Simulation summary

Q: What does r²SCAN on HSE06 geometries give for the H–vacancy complex (H_i–V_O) in α-Al2O3 (charge 0, spin 1/2, about C1 symmetry, nucleus: Al with 1 H at 1.81 Å and 5 O at 1.85 to 2.04 Å, 3.6 Å from the atom with the most spin) (remark: this charge is never the stable one; the isotropic part lacks core polarization)?
A: The a_iso(²⁷Al) is 43.8 MHz and the b(²⁷Al) = (A_∥ − A_iso)/2 is 3.32 MHz.

Q: What does r²SCAN on HSE06 geometries give for a N-site vacancy (VN) in 2H-AlN (charge 0, spin 1/2, about Cs symmetry, nucleus: Al with 3 N at 1.89 to 1.93 Å, 3.12 Å from the atom with the most spin, mean of 3 alike) (remark: the isotropic part lacks core polarization)?
A: The a_iso(²⁷Al) is 167 MHz and the b(²⁷Al) = (A_∥ − A_iso)/2 is 14.5 MHz.